We ran r²SCAN+SOC on rhombohedral ZnSc4P4S [R3m] and found that its mean atomic volume is 24.8 Å³ per atom. When tetragonal Au2CdSiTe4 [I-4] is calculated with r2SCAN, the mean atomic volume is 30.9 Å³ per atom. We ran TPSS on trigonal ScIn5N6 [P3m1] (remark: doubtful: the gap is so narrow that the bands may be inverted) and found that its electron effective mass m* is 0.06 m_e. When CaScCu2Sn2 [P-3m1] is calculated with PBEsol, the calculated band gap is 0.00 eV. When cubic InN (indium nitride) [F-43m] (biaxially strained by -0.8% in the (001) plane) is calculated with HSE06, the calculated band gap is 0.54 eV. As measured, unstrained InN (zincblende, F-43m) has a band gap of 0.61 eV (direct). We ran r²SCAN+rVV10 on rhombohedral CuSnGe2O6 [R3] and found that its ΔEf is -1.46 eV per atom. When AlB2P3 [P3m1] (-0.75% uniaxial strain along [0001]) is calculated with PBEsol, the mean atomic volume is 14.2 Å³ per atom. When orthorhombic Sr2Ni2Si5Ge [Amm2] (at 6 GPa) is calculated with optB88-vdW, the mean atomic volume is 16.8 Å³ per atom.